Relaxed structures from a DFT study of Ge on C's site next to O on C's site in C (Fd-3m)

They can include metastable forms, forms that only their symmetry keeps from distorting, and reference structures, such as a clean host or a free molecule. Many lattices were held, and may come from another functional. Learned potentials proposed many of the starting structures, and made any amorphous part.

A supercell with the defect (94 C, 1 Ge and 1 O atoms, charge -1, net moment 1 μB), relaxed in r2SCAN:
96
Lattice="-7.1196 3.5598 3.5598 -7.1196 -5.3397 1.7799 0 1.7799 8.8994" pbc="T T T"
C -4.01 -2.226 1.336
C -2.229 -0.452 1.32
C -6.683 -4.892 2.242
C -4.902 -3.103 2.246
C -3.134 -1.322 2.214
C -1.346 0.45 2.224
C -5.059 0.346 2.32
C -7.566 -4.008 3.126
C -5.79 -2.233 3.13
C -7.561 -0.441 3.125
C -4.032 -0.441 3.111
C -2.219 1.361 3.115
C -5.835 1.321 3.163
C -6.67 -3.129 4.027
C -8.439 -1.321 4.01
C -4.898 -1.326 3.997
C -6.701 0.446 4.038
C -3.124 0.463 3.988
C -8.465 2.215 4.021
C -4.901 2.226 4.013
C -10.187 -3.011 4.056
C -11.116 -2.189 4.922
C -7.552 -2.229 4.905
C -3.994 -2.182 4.851
C -5.784 -0.452 4.893
C -9.344 -0.441 4.9
C -2.219 -0.429 4.877
C -7.577 1.33 4.909
C -4.006 1.337 4.889
C -5.787 3.115 4.903
C -8.435 -3.123 5.8
C -10.24 -1.317 5.806
C -6.667 -1.343 5.79
C -3.1 -1.315 5.759
C -8.464 0.45 5.789
C -4.898 0.429 5.767
C -1.324 0.446 5.78
C -6.679 2.22 5.788
C -3.118 2.222 5.786
C -3.995 -0.458 6.65
C -5.781 1.303 6.646
C -7.531 -4.016 6.697
C -9.34 -2.224 6.679
C -5.759 -2.228 6.677
C -7.562 -0.451 6.667
C -11.122 -0.434 6.686
C -9.351 1.346 6.663
C -2.219 1.328 6.663
C -7.558 3.119 6.682
C -3.112 0.407 7.532
C -10.237 0.463 7.55
C -4.917 2.164 7.549
C -6.683 -3.1 7.594
C -12.013 -1.339 7.575
C -8.457 -1.323 7.553
C -4.887 -1.336 7.559
C -6.682 0.43 7.555
C -8.462 2.224 7.559
C -6.632 3.964 7.616
C -7.573 -2.204 8.44
C -9.337 -0.442 8.424
C -7.596 1.297 8.45
C -3.987 1.27 8.396
C -5.84 2.911 8.44
C -11.132 -2.231 8.46
C -12.873 -0.457 8.48
C -5.786 -0.453 8.45
C -0.473 1.333 8.483
C -3.045 2.125 9.207
C -8.446 -3.111 9.325
C -10.206 -1.32 9.301
C -6.683 -1.332 9.348
C -8.464 0.433 9.331
C -4.903 0.424 9.344
C -11.963 0.514 9.279
C -6.718 2.154 9.333
Ge -4.251 3.19 10.025
C -10.953 -0.253 10.099
C -9.322 -2.238 10.193
C -7.585 -0.464 10.236
C -9.289 1.389 10.219
C -7.554 3.116 10.232
C -5.783 -2.194 10.267
C -5.852 1.265 10.259
O -11.815 -0.756 10.936
C -8.461 -1.347 11.125
C -6.711 0.402 11.135
C -10.141 0.538 11.088
C -8.427 2.247 11.121
C -6.704 4.013 11.161
C -9.315 -0.407 12.014
C -11.113 1.347 12.006
C -9.337 3.109 12.01
C -13.082 -0.278 12.23
C -12.032 0.483 12.949
C -10.236 2.226 12.905

A supercell with the defect (94 C, 1 Ge and 1 O atoms, charge -1, net moment 1 μB), relaxed in HSE06:
96
Lattice="-7.1196 3.5598 3.5598 -7.1196 -5.3397 1.7799 0 1.7799 8.8994" pbc="T T T"
C -4.01 -2.226 1.336
C -2.229 -0.452 1.32
C -6.682 -4.892 2.241
C -4.901 -3.102 2.246
C -3.134 -1.322 2.214
C -1.346 0.45 2.224
C -5.061 0.346 2.32
C -7.566 -4.008 3.126
C -5.79 -2.233 3.131
C -7.561 -0.441 3.125
C -4.032 -0.441 3.111
C -2.219 1.361 3.115
C -5.836 1.322 3.164
C -6.67 -3.129 4.027
C -8.438 -1.32 4.01
C -4.898 -1.326 3.997
C -6.701 0.446 4.039
C -3.124 0.463 3.988
C -8.465 2.215 4.021
C -4.901 2.226 4.012
C -10.185 -3.011 4.058
C -11.117 -2.188 4.923
C -7.553 -2.229 4.905
C -3.994 -2.182 4.851
C -5.784 -0.452 4.893
C -9.344 -0.441 4.9
C -2.219 -0.429 4.877
C -7.577 1.33 4.909
C -4.006 1.337 4.889
C -5.787 3.115 4.903
C -8.435 -3.123 5.8
C -10.239 -1.317 5.807
C -6.667 -1.343 5.789
C -3.1 -1.315 5.759
C -8.464 0.45 5.789
C -4.897 0.428 5.766
C -1.324 0.446 5.78
C -6.679 2.22 5.788
C -3.118 2.222 5.785
C -3.995 -0.459 6.649
C -5.781 1.303 6.646
C -7.531 -4.016 6.696
C -9.34 -2.224 6.679
C -5.76 -2.228 6.677
C -7.563 -0.451 6.667
C -11.123 -0.434 6.686
C -9.351 1.346 6.664
C -2.219 1.328 6.663
C -7.558 3.119 6.682
C -3.111 0.406 7.531
C -4.916 2.162 7.546
C -6.683 -3.099 7.593
C -12.013 -1.339 7.574
C -8.457 -1.324 7.554
C -4.887 -1.336 7.559
C -6.682 0.43 7.555
C -10.237 0.463 7.55
C -8.461 2.224 7.559
C -6.633 3.964 7.615
C -7.573 -2.204 8.44
C -9.338 -0.441 8.424
C -7.596 1.297 8.449
C -3.988 1.269 8.395
C -5.838 2.911 8.44
C -11.133 -2.232 8.46
C -12.873 -0.457 8.48
C -5.786 -0.453 8.45
C -0.473 1.333 8.483
C -3.044 2.124 9.206
C -8.445 -3.111 9.324
C -10.207 -1.321 9.302
C -6.682 -1.332 9.348
C -8.465 0.433 9.331
C -4.903 0.425 9.344
C -11.964 0.513 9.279
C -6.719 2.153 9.334
Ge -4.255 3.191 10.021
C -10.954 -0.253 10.1
C -9.321 -2.238 10.192
C -7.585 -0.464 10.236
C -9.289 1.389 10.219
C -7.553 3.116 10.232
C -5.784 -2.194 10.267
C -5.853 1.265 10.258
O -11.81 -0.75 10.944
C -8.461 -1.347 11.125
C -6.711 0.402 11.135
C -10.14 0.538 11.088
C -8.427 2.247 11.122
C -6.705 4.012 11.162
C -9.315 -0.406 12.014
C -11.113 1.347 12.006
C -9.338 3.109 12.01
C -13.083 -0.277 12.231
C -12.03 0.484 12.95
C -10.235 2.226 12.905

A supercell with the defect (94 C, 1 Ge and 1 O atoms, charge -1, net moment 1 μB), relaxed in PBEsol:
96
Lattice="-7.1196 3.5598 3.5598 -7.1196 -5.3397 1.7799 0 1.7799 8.8994" pbc="T T T"
C -4.014 -2.219 1.337
C -2.25 -0.435 1.318
C -6.686 -4.889 2.244
C -4.902 -3.097 2.246
C -3.14 -1.313 2.215
C -1.364 0.458 2.213
C -5.061 0.351 2.333
C -7.57 -4.001 3.123
C -5.79 -2.222 3.127
C -7.564 -0.435 3.129
C -4.033 -0.437 3.118
C -2.213 1.363 3.13
C -5.846 1.318 3.186
C -6.674 -3.119 4.019
C -8.435 -1.311 4.016
C -4.897 -1.322 4.001
C -3.125 0.465 3.998
C -8.48 2.224 4.028
C -4.9 2.229 4.027
C -10.153 -2.972 4.106
C -6.706 0.444 4.052
C -7.549 -2.226 4.908
C -3.99 -2.177 4.853
C -5.783 -0.455 4.902
C -9.341 -0.433 4.908
C -2.222 -0.428 4.887
C -7.584 1.334 4.913
C -4.004 1.339 4.899
C -5.788 3.121 4.905
C -11.103 -2.166 4.959
C -8.427 -3.119 5.811
C -10.229 -1.303 5.828
C -6.657 -1.35 5.796
C -3.106 -1.315 5.769
C -4.897 0.43 5.774
C -1.327 0.448 5.789
C -8.461 0.453 5.794
C -6.688 2.225 5.783
C -3.112 2.226 5.789
C -5.784 1.31 6.646
C -7.528 -4.019 6.698
C -9.326 -2.221 6.687
C -5.746 -2.247 6.684
C -7.547 -0.454 6.666
C -3.998 -0.454 6.664
C -11.119 -0.421 6.693
C -2.219 1.334 6.673
C -9.353 1.352 6.664
C -7.591 3.125 6.654
C -8.42 -1.336 7.548
C -3.121 0.425 7.546
C -10.227 0.469 7.55
C -4.919 2.186 7.537
C -6.626 -3.158 7.606
C -12.012 -1.329 7.571
C -4.888 -1.341 7.569
C -6.678 0.434 7.56
C -8.471 2.23 7.558
C -6.69 3.974 7.56
C -5.958 2.909 8.312
C -11.118 -2.217 8.45
C -7.536 -2.234 8.444
C -9.298 -0.441 8.4
C -4.005 1.307 8.415
C -5.784 -0.45 8.455
C -12.884 -0.447 8.463
C -7.593 1.311 8.452
C -0.481 1.332 8.496
C -3.075 2.171 9.231
C -8.438 -3.115 9.335
C -10.152 -1.306 9.257
C -8.459 0.436 9.333
C -4.906 0.44 9.347
C -11.961 0.516 9.274
C -6.714 2.191 9.344
C -6.673 -1.338 9.351
C -10.941 -0.296 10.041
C -9.32 -2.224 10.194
C -7.58 -0.46 10.235
C -9.315 1.368 10.225
Ge -4.24 3.307 10.155
C -5.78 -2.198 10.267
C -5.843 1.288 10.254
C -7.564 3.124 10.251
O -11.837 -1.081 10.593
C -8.46 -1.338 11.126
C -6.711 0.417 11.131
C -10.188 0.494 11.106
C -8.446 2.241 11.129
C -6.715 4.017 11.198
C -9.31 -0.399 12.026
C -11.126 1.33 12.018
C -9.352 3.115 12.018
C -12.978 -0.408 12.225
C -10.242 2.225 12.91
C -12.029 0.463 12.964

A supercell with the defect (94 C, 1 Ge and 1 O atoms, charge -1, net moment 1 μB), relaxed in RPBE:
96
Lattice="-7.1196 3.5598 3.5598 -7.1196 -5.3397 1.7799 0 1.7799 8.8994" pbc="T T T"
C -4.011 -2.225 1.336
C -2.231 -0.45 1.321
C -6.683 -4.892 2.241
C -4.902 -3.102 2.245
C -3.134 -1.321 2.214
C -1.348 0.451 2.223
C -5.061 0.342 2.326
C -7.566 -4.007 3.126
C -5.791 -2.232 3.13
C -7.562 -0.44 3.126
C -4.031 -0.441 3.113
C -2.218 1.361 3.117
C -5.836 1.321 3.167
C -6.671 -3.129 4.026
C -8.438 -1.319 4.012
C -4.898 -1.325 3.997
C -6.702 0.446 4.041
C -3.124 0.463 3.99
C -8.466 2.216 4.022
C -4.901 2.227 4.014
C -10.18 -3.004 4.065
C -3.993 -2.179 4.849
C -11.115 -2.186 4.927
C -7.553 -2.229 4.905
C -5.784 -0.452 4.894
C -9.343 -0.44 4.901
C -2.219 -0.428 4.878
C -7.578 1.331 4.911
C -4.006 1.338 4.891
C -5.787 3.115 4.903
C -8.435 -3.123 5.802
C -10.238 -1.315 5.81
C -6.666 -1.343 5.79
C -3.1 -1.314 5.76
C -4.897 0.429 5.768
C -1.324 0.446 5.781
C -8.463 0.45 5.79
C -6.68 2.221 5.788
C -3.117 2.223 5.788
C -5.781 1.306 6.648
C -7.531 -4.015 6.696
C -9.339 -2.224 6.681
C -5.759 -2.229 6.676
C -7.56 -0.451 6.667
C -3.995 -0.458 6.651
C -11.122 -0.432 6.687
C -9.351 1.347 6.663
C -2.218 1.328 6.664
C -7.562 3.121 6.678
C -3.113 0.409 7.534
C -10.235 0.464 7.549
C -6.676 -3.106 7.594
C -12.013 -1.337 7.575
C -8.452 -1.325 7.552
C -4.887 -1.337 7.56
C -6.681 0.431 7.556
C -8.462 2.225 7.559
C -4.917 2.171 7.551
C -6.641 3.965 7.609
C -7.568 -2.208 8.44
C -9.333 -0.442 8.419
C -3.99 1.275 8.399
C -5.863 2.912 8.423
C -11.131 -2.229 8.461
C -12.875 -0.455 8.478
C -5.786 -0.453 8.451
C -7.597 1.298 8.45
C -0.473 1.332 8.484
C -3.045 2.128 9.209
C -8.443 -3.113 9.326
C -10.198 -1.319 9.296
C -6.681 -1.333 9.348
C -8.465 0.433 9.331
C -4.904 0.427 9.345
C -11.963 0.518 9.275
C -6.719 2.158 9.336
Ge -4.244 3.199 10.049
C -10.942 -0.25 10.085
C -9.321 -2.236 10.193
C -7.585 -0.464 10.235
C -9.292 1.387 10.22
C -7.554 3.117 10.235
C -5.783 -2.196 10.265
C -5.851 1.268 10.258
O -11.834 -0.796 10.879
C -8.461 -1.346 11.125
C -6.712 0.403 11.135
C -10.146 0.532 11.092
C -8.429 2.247 11.123
C -6.703 4.013 11.164
C -9.314 -0.406 12.016
C -11.114 1.343 12.007
C -9.34 3.11 12.011
C -13.069 -0.295 12.226
C -12.029 0.477 12.947
C -10.236 2.226 12.906
